Calculated properties

formula & symmetry & system & functional & total magnetic moment per atom [Bohr magnetons per atom] \\
\hline
O1-CoO2 & P-3m1 & sheet, 3 layers & optB88-vdW & 0.3 \\
V4GaS8 & F-43m & (001) surface, 4.9 Å film & r²SCAN & 0.4 \\